DFT results

## Au2 Mg4 Ni1(10$\bar{1}$0) surface in R$\bar{3}$m, #166, 5.2 Å thick
HSEsol results
E$_{vac}$ − E$_{F}$: 3.75 eV

## Ca1 N2 Ta1(10$\bar{1}$0) surface in R$\bar{3}$m, #166, 9.1 Å thick
DFT-PBEsol results
E$_{vac}$ − E$_{F}$: 3.70 eV

## CrSi2-type tantalum digermanide(11$\bar{2}$0) surface, 6.6 Å thick
DFT-PBEsol results
E$_{vac}$ − E$_{F}$: 4.26 eV

## Ir1 Ni1 Ta1 Zn1(100) surface in I$\bar{4}$m2, #119, 5.8 Å thick
MVS results
E$_{vac}$ − E$_{F}$: 4.62 eV

## AgF2 in I4/mcm, (101) surface, 3.7 Å film
r2SCAN+SOC results
E$_{vac}$ − E$_{F}$: 6.95 eV

## Sb1 Te2 Ti2 in R$\bar{3}$m, #166, two-dimensional structure, 3-layer
r2SCAN+SOC results
E$_{vac}$ − E$_{F}$: 4.79 eV

## Co3 Fe1(10$\bar{1}$0) surface in P$\bar{3}$m1, #164, 6.4 Å thick
DFT-PBEsol results
E$_{vac}$ − E$_{F}$: 4.80 eV

## Ag4 Cu1(101) surface in P4/mmm, #123, 8.4 Å thick
DFT-PBEsol results
E$_{vac}$ − E$_{F}$: 4.42 eV

## Fe2 Ge1 O5(001) surface in Cmcm, #63, 4.7 Å thick
DFT-r2SCAN results
E$_{vac}$ − E$_{F}$: 5.71 eV

## Co1 Ni2 Zn1(11$\bar{2}$0) surface in R$\bar{3}$m, #166, 7.5 Å thick
DFT-HSE06 results
remark: doubtful: the run may have ended in a false, metastable or unconverged electronic or spin state
E$_{vac}$ − E$_{F}$: 4.13 eV

## Ir7 Rh2(11$\bar{2}$0) surface in P$\bar{3}$1m, #162, 4.7 Å thick
r2SCAN+D3(BJ)+SOC results
E$_{vac}$ − E$_{F}$: 5.26 eV

## europium(10$\bar{1}$1) surface in P6$_{3}$/mmc, #194, 11.6 Å thick
DFT-HSE06 results
E$_{vac}$ − E$_{F}$: 2.63 eV
expt.: Eu (bcc, Im-3m): work function = 2.5 eV

## Mo1 Pd1 V2(110) surface in P4/mmm, #123, 6.5 Å thick
DFT-PBEsol results
E$_{vac}$ − E$_{F}$: 4.74 eV

## Sc3 Se1, (001) surface slab, about 8 Å thick, with indium in place of the outermost scandium
AM05 results
E$_{vac}$ − E$_{F}$: 3.57 eV

## N1 Pt1 V3(100) surface in C2/m, #12, 13.2 Å thick
vdW-DF-C09 results
E$_{vac}$ − E$_{F}$: 4.59 eV

## Eu1 Hg1(110) surface in Pm$\bar{3}$m, #221, 10.7 Å thick
HISS results
E$_{vac}$ − E$_{F}$: 3.03 eV

## Fe1 Ni1 Ti4(101) surface in P4/mmm, #123, 11.3 Å thick
OFR2 results
E$_{vac}$ − E$_{F}$: 3.27 eV

## In1 Y2 Zn1(110) surface in P4/mmm, #123, 12.7 Å thick
DFT-r2SCAN results
E$_{vac}$ − E$_{F}$: 3.72 eV

## Ag1 Y4(101) surface in I4/mmm, #139, 6.9 Å thick
DFT-r2SCAN results
E$_{vac}$ − E$_{F}$: 2.85 eV

## CaSc4Pd5, (110) film, about 9 Å thick (on the ordered crystal's own axes), with Sr for the outermost Ca
HSE12s results
E$_{vac}$ − E$_{F}$: 3.21 eV

## La4 O1 Sn2(100) surface in I4/mmm, #139, 9.6 Å thick
r2SCAN+D3(BJ)-ATM results
E$_{vac}$ − E$_{F}$: 2.78 eV

## Ti4 W1(010) surface in P2$_{1}$/m, #11, 9.1 Å thick
DFT-r2SCAN results
E$_{vac}$ − E$_{F}$: 4.42 eV

## S8 Ta5 in C2/m, #12, two-dimensional structure, 2-layer
rev-vdW-DF2 results
E$_{vac}$ − E$_{F}$: 5.99 eV

## ZrTiPd2 in P4/mmm, (110) surface, 13.0 Å film
DFT (LDA) results
E$_{vac}$ − E$_{F}$: 4.11 eV